Calculated properties

| compound | space group | system | functional | remark | result |
|---|---|---|---|---|---|
| Ga₃SbS₄ | I4/mmm | -1.5% isotropic strain within the (001) plane | MACE-MPA-0 (machine-learned potential) | - | energy relative to the unstrained cell 4.239 meV/atom; mean in-plane stress, positive in tension -2.207 GPa |
| perovskite CsCdF₃ | - | [001] axis strained uniaxially by +3.6% | PBE+D3 | - | energy relative to the unstrained cell 5.406 meV/atom; uniaxial stress, positive in tension 2.526 GPa |
| RuCo₂NiSi₄ | R-3m | [11-20] axis strained uniaxially by -2.4% | MACE-MPA-0 (machine-learned potential) | - | energy relative to the unstrained cell 2.370 meV/atom; uniaxial stress, positive in tension -2.836 GPa |
| Cd₅Hg₂SeTe₆ | Imm2 | under biaxial strain of +3% in the (001) plane, other dimensions fixed | r2SCAN meta-GGA | - | energy relative to the unstrained cell 15.88 meV/atom; mean in-plane stress, positive in tension 2.313 GPa |
| Co₃Ni₂Si₁₀ | C2/m | -4.5% isotropic strain within the (001) plane | GFN1-xTB (tight binding) | - | energy relative to the unstrained cell 27.54 meV/atom; mean in-plane stress, positive in tension -6.798 GPa |
| Li₃Cd | Fm-3m | [111] axis strained uniaxially by -1.5% | PET-OMAD-S (machine-learned potential) | - | energy relative to the unstrained cell 0.610 meV/atom; uniaxial stress, positive in tension -0.730 GPa |
| Ca₃Zn₆As₃BiP₂ | P31m | [11-20] axis strained uniaxially by +0.8% | DFT (PBE) | - | energy relative to the unstrained cell 0.390 meV/atom; uniaxial stress, positive in tension 0.803 GPa |
| CuPt-ordered InGaSb2 | R3m | +2% biaxial strain in the (0001) plane | PET-OMat-S (machine-learned potential) | - | energy relative to the unstrained cell 6.908 meV/atom; mean in-plane stress, positive in tension 1.582 GPa |
| HfO₂ | P4₂/nmc | +0.8% isotropic strain within the (001) plane | DFT (PBE) | - | energy relative to the unstrained cell 2.389 meV/atom; mean in-plane stress, positive in tension 4.435 GPa |
| RuCoNi₂Si₈ | P4mm | -3% isotropic strain within the (100) plane | PET-OMat-S (machine-learned potential) | - | energy relative to the unstrained cell 16.99 meV/atom; mean in-plane stress, positive in tension -6.907 GPa |
| Pd₂SnGe | Pmn2₁ | uniaxial [100] strain of -3%, laterally clamped | PET-OMat-S (machine-learned potential) | - | energy relative to the unstrained cell 6.606 meV/atom; uniaxial stress, positive in tension -4.015 GPa |
| wurtzite ZnO | P6₃mc | [11-20] axis strained uniaxially by -0.75% | Tersoff (force field) | - | energy relative to the unstrained cell 0.327 meV/atom; uniaxial stress, positive in tension -1.226 GPa |
| AuHO₂ | - | freestanding sheet, uniaxial strain εxx = +1.5%, x ∥ shortest lattice vector | DFT (PBE) | - | energy relative to the unstrained cell 2.039 meV/atom; uniaxial stress, positive in tension 1.256 N/m |
| SnGeSeTe | R3m | +3% uniaxial strain along [0001], other dimensions held | DFT-LDA | - | energy relative to the unstrained cell 3.737 meV/atom; uniaxial stress, positive in tension 1.469 GPa |
| wurtzite ZnTe | - | +3% isotropic strain within the (0001) plane | PBE+D3(BJ) | - | energy relative to the unstrained cell 13.68 meV/atom; mean in-plane stress, positive in tension 2.857 GPa |
| Pb₇SeTe₆ | C2/m | -0.8% isotropic strain within the (001) plane | DFT (PBEsol) | - | energy relative to the unstrained cell 1.049 meV/atom; mean in-plane stress, positive in tension -0.638 GPa |
| LiInSn₂O₆ | Pmm2 | under biaxial strain of -1.5% in the (001) plane, other dimensions fixed | DFT (PBEsol) | - | energy relative to the unstrained cell 6.138 meV/atom; mean in-plane stress, positive in tension -4.441 GPa |
| VTaSe₄ | Cmmm | [001] axis strained uniaxially by -1.5% | CHGNet 0.3.0 (machine-learned potential) | - | energy relative to the unstrained cell 0.545 meV/atom; uniaxial stress, positive in tension -0.435 GPa |
| LiZnPO4 | I-4 | +2% uniaxial strain along [001], other dimensions held | PET-OMat-S (machine-learned potential) | - | energy relative to the unstrained cell 1.329 meV/atom; uniaxial stress, positive in tension 1.739 GPa |
| Ag₅Pb₂O₆ | P-31m | shear strain of +6.75% between the [0001] and [11-20] directions | PET-OMat-S (machine-learned potential) | - | energy relative to the unstrained cell 2.228 meV/atom; shear stress 0.713 GPa |
| Pb3ZrTi2O9 | Pm | +1.6% uniaxial strain along [001] | DFT (PBEsol) | - | energy relative to the unstrained cell 1.393 meV/atom; uniaxial stress, positive in tension 2.042 GPa |
| karrooite (MgTi2O5) | Cmcm | +2% biaxial strain in the (001) plane, other dimensions held | DFT (PBE) | - | energy relative to the unstrained cell 11.48 meV/atom; mean in-plane stress, positive in tension 7.667 GPa |
| MoFe₂Al | I4/mmm | -1.5% isotropic strain within the (001) plane | EAM (force field) | doubtful | energy relative to the unstrained cell 3.190 meV/atom; mean in-plane stress, positive in tension -2.483 GPa |
| KNbSe2 | P63/mmc | -1% biaxial strain in the (0001) plane | DFT (PBE) | - | energy relative to the unstrained cell 2.105 meV/atom; mean in-plane stress, positive in tension -1.355 GPa |
| Zn4S3Se | P3m1 | +1.5% biaxial strain in the (11-20) plane, other dimensions held | CHGNet 0.3.0 (machine-learned potential) | - | energy relative to the unstrained cell 3.759 meV/atom; mean in-plane stress, positive in tension 1.889 GPa |
| hexagonal H₂CdO₂ | - | under biaxial strain of -2.4% in the (0001) plane, other dimensions fixed | DFT-LDA | - | energy relative to the unstrained cell 7.443 meV/atom; mean in-plane stress, positive in tension -5.861 GPa |
| TaPtS₄ | - | freestanding sheet, ε_biax = +3% in plane | PET-MAD-S 1.6 (machine-learned potential) | - | energy relative to the unstrained cell 15.22 meV/atom; mean in-plane stress, positive in tension 2.182 N/m |
| InGa₂N₃ | Cm | -1% isotropic strain within the (001) plane | DFT (PBEsol) | - | energy relative to the unstrained cell 2.585 meV/atom; mean in-plane stress, positive in tension -2.930 GPa |
| SiGe | R3m | +1.6% isotropic strain within the (0001) plane | Tersoff (force field) | - | energy relative to the unstrained cell 6.610 meV/atom; mean in-plane stress, positive in tension 3.045 GPa |
| HfTi₃O₈ | Cmmm | +3% isotropic strain within the (100) plane | SevenNet-l3i5+D3(BJ) (machine-learned potential) | - | energy relative to the unstrained cell 31.55 meV/atom; mean in-plane stress, positive in tension 14.38 GPa |
| CoCrGe₂ | P2₁ | [001] axis strained uniaxially by -2% | PET-OMat-S (machine-learned potential) | - | energy relative to the unstrained cell 2.899 meV/atom; uniaxial stress, positive in tension -3.636 GPa |
| Sr2HfZrO6 | I4/m | +1.6% biaxial strain in the (001) plane | MACE-MPA-0 (machine-learned potential) | - | energy relative to the unstrained cell 6.157 meV/atom; mean in-plane stress, positive in tension 4.263 GPa |